uncovered (111) face of platinum, surface Pt atom (bonded to 9 Pt, and to C and Ni of the adsorbate; 0.2 Å above the adsorbate-free surface's top heavy atom; one of 2 alike) beside the adsorbed product of the step Ni(CO)4 → Ni(CO)3* + CO*, surface coverage 0.94 nm⁻²
functional: r2SCAN ΔSCF on r2SCAN+rVV10 geometries
remark: its lab check passed, but had no case like this; the program warned about the relaxation's electronic state; the product may have lower forms
Pt 4f7/2 core-level binding energy (CLBE, Fermi-level reference, aligned to one measured peak): 71.89 eV
Pt 4f7/2 CLS relative to the substrate component: 0.83 eV
initial-state contribution to the Pt 4f7/2 core-level shift relative to the substrate peak: 0.50 eV
final-state term of ΔEB(Pt 4f7/2) relative to the substrate peak: 0.33 eV

p(2×2) asymmetric-dimer reconstruction of clean Ge(100), Pt atom (bonded to 4 C, and to 2 Ge of the surface) of intact adsorbed Pt(MeCp)Me3, surface coverage 0.78 nm⁻²
functional: r2SCAN ΔSCF on r2SCAN+rVV10 geometries
remark: its lab check passed, but had no case like this; partly dissociated, with a bond stretched by over 18%; its calibration, in a metal, may not carry over; at best metastable, as a reacted form is lower; less sure for a transition metal in a compound
BE(Pt 4f7/2) relative to E_vac of the surface prior to adsorption (single-line experimental calibration): 77.73 eV